{"formula": "orthorhombic SZO", "sg": "Pnma", "observed": "a = 4.101 Å (perovskite, on the paper's own axes), density = 5.48 g/cm³", "xc": "GGA-PBEsol", "lattice constant a [Å]": 5.816, "lattice constant b [Å]": 8.163, "lattice constant c [Å]": 5.758, "density [g/cm³]": 5.512, "mean distance to the nearest neighbour [Å]": 2.173, "shortest distance from Zr to its first shell of neighbours [Å]": 2.093}
{"formula": "tantalum tungsten carbide (TaW3C2)", "sg": "P6_3/mmc", "case": "-1.5% biaxial strain in the (10-10) plane", "xc": "GGA-PBEsol", "lattice constant a [Å]": 3.029, "lattice constant c [Å]": 19.28, "density [g/cm³]": 16.67, "mean distance to the nearest neighbour [Å]": 2.224, "shortest distance from C to its first shell of neighbours [Å]": 2.079, "longest distance from C to its first shell of neighbours [Å]": 2.180}